1. hexagonal Ni9Sb8 (P-6m2, No. 187), compare: mixture: BEEF-vdW energy of formation ΔEf at the BEEF-vdW level -0.184 eV atom⁻¹, BEEF-vdW ensemble standard deviation of the formation energy 0.138 eV atom⁻¹, uncertainty in the energy above the competing-phase mixture 15 meV per atom, fraction of ensemble samples in which its formation from the competing phases is energetically favourable 10 %
2. orthorhombic NaSn2I3Br2 (Cmcm, No. 63): a fit to the RPA's screening (on r2SCAN's bands) inverse screening length μ 1.03 Å⁻¹
3. orthorhombic silver tantalate (Pnma, No. 62), ion: O, by: vacancy, directions: 1: a learned potential (on structures that it relaxed and DFT didn't) Em(V_O) along the lowest-barrier path (MLIP) 0.59 eV
4. Cr2(TeO3)3 (P-3c1): HSE computed band gap including spin-orbit coupling 3.50 eV
5. Pd27Te5 (F-43m): r²SCAN elastic shear modulus 24 GPa, modulus of elasticity in tension 69 GPa
6. tetragonal MgZnO2 (P4/mmm, No. 123): r2SCAN, without spin-orbit coupling, over all directions me* 0.27 m₀
7. LuWN3 (Pbcn): r²SCAN net spin moment 0.00 Bohr magnetons per atom
8. monoclinic NiIrAs2Se2 (Pc, No. 7): r²SCAN volume per atom 17.5 Å3/atom
9. tetragonal Mg2FeIr2 (P4/nmm, No. 129): r²SCAN elastic shear modulus 70 GPa, modulus of elasticity in tension 174 GPa
10. hexagonal CsSc2Zr2N5 (P6_3/mmc, No. 194): r²SCAN computed minimum vertical gap between the valence and conduction bands 1.95 eV
11. tetragonal NaZrIr5Si2 (P4/mmm, No. 123): r²SCAN elastic shear modulus 98 GPa, modulus of elasticity in tension 245 GPa
12. orthorhombic Zn2Ge3O8 (Pmn2_1, No. 31): r²SCAN net spin moment 0.00 Bohr magnetons per atom
13. orthorhombic Ca3Sn2O7 (Amm2, No. 38): r²SCAN elastic shear modulus 55 GPa, modulus of elasticity in tension 147 GPa
14. monoclinic K3C6O2N8H (C2/c, No. 15): r²SCAN formation energy from the elements -0.54 eV atom⁻¹
15. cubic Mg6TiO8 (P4_332, No. 212): HSE06 (on a learned potential's structures, which DFT didn't relax again where its forces were small, with any size correction from that potential's own relaxations, and in HSE06's lattice) (remark: here with no correction for the supercell's size) Em (Cu_i, lowest-barrier path, HSE06) 4.65 eV
16. CuMo2O6 (Amm2): r2SCAN+U net spin moment 0.00 Bohr magnetons per atom
17. tetragonal Zn3Ga2GeSe4S4 (P-4, No. 81): r2SCAN+rVV10 net spin moment 0.00 Bohr magnetons per atom
18. tetragonal ScZrN2 (P4/nmm, No. 129): r²SCAN net spin moment 0.00 Bohr magnetons per atom
19. orthorhombic NiPbBi2 (Pnma, No. 62), (103) surface, no spin: GGA-PBEsol WF 3.85 eV
20. orthorhombic TaVMo4 (Cmmm, No. 65), (110) surface: r²SCAN specific surface energy 3.26 J/m²
21. monoclinic TaAsO4 (P2_1/c, No. 14): HSE computed minimum vertical gap between the valence and conduction bands 4.60 eV, computed band gap including spin-orbit coupling 4.38 eV
22. pyrite-type CdS2: r²SCAN net spin moment 0.00 Bohr magnetons per atom
23. monoclinic sodium orthoantimonate (P2/c, No. 13): GGA-PBEsol compression modulus 71 GPa
24. CaSO3 (P-3): r²SCAN computed Eg 3.52 eV